First-principles data

[HSE06 hybrid DFT] zinc blende GaP in F-43m, Ca dopant on a Ga site (Ca_Ga): d_min(Ca–P), q = +1 = 2.70 Å, calcium displacement from the lattice site in the +1 charge state = 0.95 Å, d_min(Ca–P), q = 0 = 2.61 Å, calcium displacement from the lattice site in the 0 charge state = 0.67 Å, d_min(Ca–P), q = -1 = 2.59 Å, calcium displacement from the lattice site in the -1 charge state = 0.20 Å